Calculated properties

- Pu2Pt3 [Fdd2]: r²SCAN density 17.12 g/cm³, formation energy ΔEcp relative to the most competing phases 41 meV per atom, cohesion energy 5.70 eV/atom, density of states at the Fermi level 0.80 per eV per atom